silicon carbide (Cm) by PBE+D4 -> electronic DOS in a window of about ±0.2 eV centered on the Fermi energy 0.147 states/eV per atom
Sn2Ge3Si3 (Pm) by r2SCAN+rVV10 (remark: doubtful) -> electronic DOS in a window of about ±0.2 eV centered on the Fermi energy 0.038 states/eV per atom
Zr3TiN4 (Pmmm), +1.6% biaxial strain in the (010) plane by GGA-PBE -> electronic DOS in a window of about ±0.2 eV centered on the Fermi energy 0.387 states/eV per atom, strain energy Es 9.487 meV/atom, average in-plane stress (σxx + σyy)/2 (tensile > 0) 8.066 GPa
RhTe (P63mc) by r²SCAN -> electronic DOS in a window of about ±0.2 eV centered on the Fermi energy 0.581 states/eV per atom, energy relative to the P63/mmc phase 201.9 meV/atom
Ta3NbC4 (C2/m), uniaxial strain ε = +0.8% along [010] by r²SCAN -> electronic DOS in a window of about ±0.2 eV centered on the Fermi energy 0.328 states/eV per atom, strain energy Es 1.108 meV/atom, applied uniaxial stress (σ > 0 for tension) 4.127 GPa
ZrNbO4 (P4/mmm) by optB88-vdW -> electronic DOS in a window of about ±0.2 eV centered on the Fermi energy 0.725 states/eV per atom
Fe2P-type Pt2Ge (P-62m), +2.25% uniaxial strain along [1-100] by GGA-PBEsol -> electronic DOS in a window of about ±0.2 eV centered on the Fermi energy 0.217 states/eV per atom
nickeline (nickel arsenide), input structure in space group P63/mmc by GGA-PBEsol -> electronic DOS in a window of about ±0.2 eV centered on the Fermi energy 0.567 states/eV per atom, average vF 5.381 10⁵ m/s, energy relative to the Cmc21 phase 3.95 meV/atom
Be2RuPt (P4/mmm) by GGA-PBEsol -> electronic DOS in a window of about ±0.2 eV centered on the Fermi energy 0.594 states/eV per atom, average vF 4.950 10⁵ m/s, isotropic shear modulus μ (Hill approximation) 114.6 GPa, Young's modulus (Voigt–Reuss–Hill average) 296.3 GPa, elastic stiffness c11 389.9 GPa, elastic stiffness c12 180.2 GPa
Fe3Pd4Pt (I4/mmm) by r²SCAN -> electronic DOS in a window of about ±0.2 eV centered on the Fermi energy 0.494 states/eV per atom, spin polarization around the Fermi energy -64.57 %, max. atomic spin moment ms 3.390 Bohr magnetons
SnSi3 (R3m), lattice fixed to that of GeSi3 by GGA-PBE -> electronic DOS in a window of about ±0.2 eV centered on the Fermi energy 0.105 states/eV per atom
KLaNbRuO6 (F-43m), uniaxial strain ε = +1.5% along [111] by r²SCAN (remark: doubtful) -> electronic DOS in a window of about ±0.2 eV centered on the Fermi energy 0.271 states/eV per atom, spin polarization around the Fermi energy -99.50 %, max. atomic spin moment ms 0.806 Bohr magnetons
CuZn2O3 (P3m1) by DFT-LDA -> electronic DOS in a window of about ±0.2 eV centered on the Fermi energy 0.478 states/eV per atom
CuCo (P-6m2), lattice fixed to that of RhCo by GGA-PBE -> electronic DOS in a window of about ±0.2 eV centered on the Fermi energy 1.062 states/eV per atom, average vF 3.026 10⁵ m/s, spin polarization around the Fermi energy -67.63 %, max. atomic spin moment ms 1.772 Bohr magnetons, directionally averaged bare plasma frequency 6.215 eV, bare in-plane plasma frequency ωp,ab 6.449 eV
InB4Sb5 (R3m) by DFT-LDA (remark: doubtful) -> electronic DOS in a window of about ±0.2 eV centered on the Fermi energy 0.292 states/eV per atom
bcc tantalum metal by WC -> electronic DOS in a window of about ±0.2 eV centered on the Fermi energy 1.314 states/eV per atom, average vF 6.111 10⁵ m/s